{"formula": "CrRh₄IrGa₂", "sg": "P4/mmm", "xc": "r2SCAN", "field gradient Vzz (Ir) [×10²¹ V/m²]": -11.0, "field gradient's asymmetry (Ir)": 0.00, "quadrupole coupling size (Ir) [MHz]": 217, "highest NQR line (Ir) [MHz]": 109}
{"formula": "Zn₂MoO₄(TeO₃)", "sg": "P2₁", "case": "Co on the Zn site (Co_Zn), Wyck. 2a, frac. coords. 0.02 0 0.26", "xc": "r2SCAN with HSE06 band edges", "transition level above valence band (+2/+1) [eV]": 0.71}
{"formula": "L10 NiCu", "sg": "P4/mmm", "xc": "r2SCAN+SOC", "magnetic anisotropy constant [MJ/m³]": -0.37, "magnetic anisotropy energy [meV per magnetic atom]": -0.051}
{"formula": "rock-salt LaN", "sg": "Fm-3m", "xc": "HSE06+SOC", "undoped Seebeck coefficient with scattering by density of states (300 K) [μV/K]": -881, "undoped Seebeck coefficient with scattering by density of states (600 K) [μV/K]": -516, "undoped Seebeck coefficient with scattering by density of states (900 K) [μV/K]": -378}
{"formula": "chalcopyrite-type zinc germanium phosphide", "xc": "HSE06+SOC", "undoped Seebeck coefficient (a, 900 K) [μV/K]": 42}
{"formula": "Tl₂CrSnBr₆", "sg": "P-1", "xc": "r2SCAN+U+rVV10", "net moment [μB per atom]": 0.00}
{"formula": "CaAuGa₂", "sg": "Cmcm", "xc": "r2SCAN", "quadrupole coupling size (Au) [MHz]": 110, "highest NQR line (Au) [MHz]": 56.8}
{"formula": "CoAlF₅", "sg": "Immm", "xc": "r2SCAN+U shifted to the HSE06 gap", "onset of direct absorption at 1 per μm [eV]": 6.94, "calculated onset above band gap [eV]": 1.75, "onset of direct absorption at 10 per μm [eV]": 7.38, "direct absorption at 589 nm [per μm]": 0.00, "efficiency of an ideal solar cell 0.5 μm thick by direct absorption [%]": 0.0}
{"formula": "AgCuNiF6", "sg": "P-31c", "case": "at 300 K", "xc": "r2SCAN+U", "cubic forces at classical thermal displacements percent of harmonic": 22, "four phonon percent of heat carrying phonons scattering": 10, "tunnelling percent of conductivity": 14}
{"formula": "KV(HPO₃)₂", "sg": "Cmc2₁", "case": "evaluated at temperature T = 300 K", "xc": "r2SCAN+U", "heat capacity weighted anharmonic linewidth percent of frequency": 4.7}
{"formula": "Sr₂CaWO₆", "sg": "P2₁/c", "case": "La on the Ca site (La_Ca), in the growth regime where the defect forms most readily", "xc": "r2SCAN with HSE06 band edges", "remark": "further charges may be stable", "formation energy with Fermi level at valence band top (charge 0) [eV]": 0.91}
{"formula": "Mo2OF8", "sg": "C2/m", "xc": "r2SCAN+U+rVV10 shifted to the HSE06 gap", "direct absorption at 589 nm [per μm]": 41}
{"formula": "antifluorite magnesium plumbide", "case": "conduction-band electrons", "xc": "HSE06+SOC", "highest power factor over relaxation time (300 K) [×10¹⁰ W/(m K² s)]": 18, "highest power factor over relaxation time (600 K) [×10¹⁰ W/(m K² s)]": 67, "highest power factor over relaxation time (900 K) [×10¹⁰ W/(m K² s)]": 130}
{"formula": "Mg₃CuAu₂", "sg": "Cmmm", "xc": "r2SCAN", "field gradient Vzz (Au) [×10²¹ V/m²]": 3.14, "field gradient's asymmetry (Au)": 0.01, "quadrupole coupling size (Au) [MHz]": 41.5, "highest NQR line (Au) [MHz]": 20.8}
{"formula": "cadmium hexacyanoosmate(II) (Cd₂Os(CN)₆)", "sg": "P-31m", "case": "evaluated at temperature T = 300 K", "xc": "r2SCAN", "lattice thermal conductivity within one 100 nm grain (a) [W/(m K)]": 1.8, "lattice thermal conductivity within one 100 nm grain (b) [W/(m K)]": 1.8, "lattice thermal conductivity within one 100 nm grain (c) [W/(m K)]": 2.3}
{"formula": "alpha-SnO", "sg": "P4/nmm", "case": "F on O's site next to interstitial H", "xc": "HSE06", "transition level below conduction band (+2/0) [eV]": 0.36}